Simulation summary

## ordered W0.75Mo0.25Se0.5S1.5 (P3m1, no. 156)
r2SCAN+rVV10 results
mean Bader basin volume (W): 13.1 Å³
mean Bader basin volume (Mo): 12.5 Å³
mean Bader basin volume (Se): 22.7 Å³
mean Bader basin volume (S): 21.2 Å³

## C17H15BrOS (P21)
r2SCAN+rVV10 results
mean Bader basin volume (C): 10.4 Å³
mean Bader basin volume (H): 6.6 Å³
mean Bader basin volume (O): 13.8 Å³
mean Bader basin volume (S): 25.5 Å³
mean Bader basin volume (Br): 34.4 Å³

## AgAu6Zn5 (Cmmm, no. 65)
r2SCAN results
wavelength (dip in reflectance): 520 nm
reflectance (dip in reflectance): 64 %

## Ta2NbRh9 (P4/mmm, no. 123)
r2SCAN results
permittivity at 633 nm (ε1): 16
permittivity at 633 nm (ε2): 47

## SrLaZn2 (P4/mmm, no. 123)
r2SCAN results
interband ε2 (3 eV): 5.7
interband ε2 (5 eV): 4.6

## BiAuOS (P2_1, no. 4)
r2SCAN shifted to the HSE06 gap + spin-orbit coupling results
refractive index at long wavelengths: 2.92
electronic permittivity: 8.51
refractive index at 589 nm: 3.54
birefringence at long wavelengths: 0.107
birefringence at 589 nm: 0.398
onset of direct absorption at 1 per μm: 1.84 eV

## TiV2W (Fm-3m, no. 225)
r2SCAN results
electrons per atom (filled shells, Ti 3d): 2.9
band centre from the Fermi level (filled shells, Ti 3d): -1.69 eV
electrons per atom (filled shells, V 3d): 3.9
band centre from the Fermi level (filled shells, V 3d): -1.54 eV
electrons per atom (filled shells, W 5d): 5.2
band centre from the Fermi level (filled shells, W 5d): -2.05 eV

## Nb2W3Mo2 (R-3m)
r2SCAN results
interband ε2 (3 eV): 23
interband ε2 (5 eV): 25

## Sc5Ge2Sb2 (Cmce, no. 64)
r2SCAN results
volume: 22.0 Å³ per atom

## ScHfZn2 (P4/mmm)
r2SCAN results
bulk modulus: 101 GPa

## cubic LaOF (F-43m, no. 216)
r2SCAN results
energy above hull: 49 meV/atom
cohesive energy: 6.66 eV/atom
density: 6.09 g/cm³
lab value: LaOF (phase not stated): density = 6.02 g/cm³

## Sr2MgGa2 (C2/m)
r2SCAN results
nearest neighbours (Ga–Ga): 2.54 Å
nearest neighbours (Mg–Ga): 2.86 Å
nearest neighbours (Sr–Ga): 3.35 Å
nearest neighbours (Sr–Mg): 3.39 Å

## Eu2PtSi3 (P6/mmm, no. 191)
r2SCAN results
energy of formation: -0.92 eV per atom

## AgSb (Cmcm)
r2SCAN+rVV10 results
mean Bader basin volume (Ag): 18.4 Å³
mean Bader basin volume (Sb): 26.4 Å³

## ZrTa8Nb2 (C2/m, no. 12)
r2SCAN results
remark: metallic, and in good metals electrons carry most of the heat
bulk over shear modulus: 3.69
longitudinal sound speed: 4.15 km/s
transverse sound speed: 1.85 km/s
mean sound speed: 2.09 km/s
Debye temperature: 235 K
minimum lattice thermal conductivity: 0.63 W/(m K)

## ZnTi5N6 (C2/m, no. 12)
r2SCAN results
states at the Fermi level: 0.36 per eV per atom